Simulation summary

Formula & Symmetry & Case & Method & Remark & Result \\
\hline
orthorhombic In$_3$AsSb$_2$ & F222, No. 22 & - & HSE06 hybrid DFT & - & heat of formation 0.00 eV atom⁻¹ \\
tetragonal Ba$_2$ScBiN$_6$ & P4/mmm, No. 123 & superlattice period 2 + 2 & GGA-PBEsol & - & mean density of states in a window of roughly ±0.4 eV centred on E$_F$ 0.997 states/eV per atom \\
Mn2CoIrPt4 & P4/mmm & 2 + 2 superlattice & GGA-PBEsol & not the ground state; doubtful & MAE (positive for easy axis) 0.911 meV/atom; volumetric magnetocrystalline anisotropy K$_{mc}$ (positive for easy axis, negative for easy plane) 10.66 MJ/m³ \\
tetragonal SrInBi$_2$ & P4/mmm, No. 123 & - & GGA-PBEsol & - & C$_{33}$ 58.94 GPa; C$_{44}$ 24.26 GPa; Poisson's ratio (Voigt–Reuss–Hill average) 0.297; speed of sound (longitudinal, polycrystalline) 2.840 km s⁻¹; speed of sound (shear waves, polycrystal) 1.526 km s⁻¹; Debye temperature from elastic constants 163.3 K \\